First-principles data

## YSc2O4 (131) surface [Cmcm]
r2SCAN meta-GGA results
surface energy: 1.29 J/m²